DFT (PBEsol) run on Cs2 F6 Rb1 Rh1 (space group R-3, #148), under +2.25% shear between [11-20] and [0001] finished: static dielectric constant ε0 = 9
DFT (PBEsol) run on Hf1 O8 Sr1 V2 (space group C2/m, #12) finished: static dielectric constant ε0 = 14
r2SCAN meta-GGA run on TiSiC2 (space group R3m), -1% biaxial strain in the (0001) plane finished: static dielectric constant ε0 = 19
r2SCAN meta-GGA run on Ca2 Ge1 O6 Si1 (space group Fm-3m, #225), at the lattice parameters of Sr2SiGeO6 finished: static dielectric constant ε0 = 42